First-principles data

Compound & System & Theory & Remark & Result \\
\hline
amorphous Si$_3$N$_4$ with surface densities of 4.3 NH$_2$ and 4.3 NH per nm² & reaction N-H* + HfCl4 → N-HfCl3* + HCl at a full inhibitor layer of HCOOH (bound by HCOOH + NH2* → CHO2* + NH3; 4.3 per nm²), 1.16 nm² supercell & ωB97M-V//r2SCAN+rVV10 & not checked against measurements; its edge-sharing tetrahedra may be unusually reactive; one patch of a glass that a learned potential made; the slab has a lower form & TS energy relative to separated reactants 0.24 eV; energy barrier with respect to the adsorbed state 2.01 eV; ΔE$_{TS}$, inhibited minus uninhibited surface, each at its best site 1.56 eV; ΔE$_{rxn}$ (separated reactants → separated products) 0.14 eV \\
amorphous SiO$_2$ surface with an OH density of 4.1 nm⁻² & reaction O-H* + MoCl5 → O-MoCl4* + HCl at a full inhibitor layer of 2,2,6,6-tetramethyl-3,5-heptanedione (enol) (bound by Hthd + OH* → C11H19O2* + H2O; 1.4 per nm²), 1.45 nm² supercell & HSE06-D3(BJ)//r2SCAN+rVV10 & not checked against measurements; one patch of a glass that a learned potential made; the reference layer relaxed to a lower form; the slab has a lower form & TS energy relative to separated reactants 0.38 eV; energy barrier with respect to the adsorbed state 1.18 eV; ΔE$_{TS}$, inhibited minus uninhibited surface, each at its best site 0.88 eV; reaction energy to the adsorbed products, relative to the separated reactants 0.31 eV; ΔE$_{rxn}$ (separated reactants → separated products) 0.32 eV \\
bare Ru(0001) & reaction [C6H13S]* + RuO4 → [C6H13S]ORuO3* at a full inhibitor layer of hexanethiol (bound by HexSH → C6H13S* + ½ H2; 5.7 per nm²), 1.57 nm² cell & r2SCAN+rVV10 & not checked against measurements; the top may be a constrained point on the way into the layer & TS energy relative to separated reactants -0.49 eV \\
W(110) (clean surface) & reaction Ru(PhEt)(Et-chd) → C16H21Ru* + H* (by C-H scission; Ru(PhEt)(Et-chd) = (1-ethyl-1,4-cyclohexadiene)(ethylbenzene)ruthenium), 1.13 nm² supercell & rev-vdW-DF2//r2SCAN+rVV10 & r2SCAN+rVV10 missed its lab check on barriers; crowded by its periodic images & TS energy relative to separated reactants -4.51 eV \\
clean TiN(100) surface & reaction Ru(EtCp)2 → C14H17Ru* + H* (by C-H scission, on the surface's metal atoms; Ru(EtCp)2 = bis(ethylcyclopentadienyl)ruthenium) at a full inhibitor layer of 1,3-dimethylimidazol-2-ylidene (bound by IMe → C5H7N2* + ½ H2; 3.4 per nm²), less one molecule per cell,, 1.78 nm² supercell & rev-vdW-DF2//r2SCAN+rVV10 & not checked against measurements; a higher saddle may lie on the way; an unconfirmed saddle & TS energy relative to separated reactants 1.11 eV; energy barrier with respect to the adsorbed state 1.91 eV; ΔE$_{TS}$, inhibited minus uninhibited surface, each at its best site 0.63 eV \\
amorphous HfO$_2$ surface with an OH density of 6.7 nm⁻² & reaction O-H* + Hf(NMe2)4 → O-Hf(NMe2)3* + HNMe2 (Hf(NMe2)4 = tetrakis(dimethylamido)hafnium) at a full inhibitor layer of butanethiol (bound by BuSH + OH* → C4H9S* + H2O; 3.3 per nm²), less one molecule per cell,, 1.19 nm² supercell & rev-vdW-DF2//r2SCAN+rVV10 & not checked against measurements; an unconfirmed saddle; one patch of a glass that a learned potential made & TS energy relative to separated reactants -0.80 eV; ΔE$_{TS}$, inhibited minus uninhibited surface, each at its best site 0.87 eV \\
hydroxylated m-ZrO$_2$(-111) with 4.5 × 10¹⁴ bridging OH/cm² & reaction O-H* + Ru(tmm)(CO)3 → O-Ru(CO)3(tmm·H)* (Ru(tmm)(CO)3 = tricarbonyl(trimethylenemethane)ruthenium) at a full inhibitor layer of bis(dimethylamino)dimethylsilane (bound by SiMe2(NMe2)2 + H* → SiC4H12N* + C2H7N; 2.3 per nm²), 1.33 nm² supercell & rev-vdW-DF2//r2SCAN+rVV10 & not checked against measurements; from a constrained structure, not a true saddle; other bonds change too; the reference layer relaxed to a lower form & TS energy relative to separated reactants 4.30 eV; energy barrier with respect to the adsorbed state 4.62 eV; ΔE$_{TS}$, inhibited minus uninhibited surface, each at its best site 3.91 eV \\
a-SiC:H with 42 at.% H (modeled as Si$_{40}$C$_{44}$H$_{60}$) & reaction Si-CH3 + HF → Si-F + CH4 of one molecule with one Si-CH3 bond, single typical site, bond length 1.86 Å, first shell of target Si: 4 C, of leaving C: 3 H and 1 Si, angles to the bond at C: 107°, 113°, 114° & rev-vdW-DF2 on r2SCAN+rVV10 geometries & barely checked against measurements; the glass is a bond-switching model; other bonds change too; probably about 0.2 eV too low, to judge by coupled cluster on molecules & transition-state energy relative to the gas-phase molecule and pristine glass 1.60 eV; energy barrier relative to the most stable pre-reaction complex at the bond 1.56 eV \\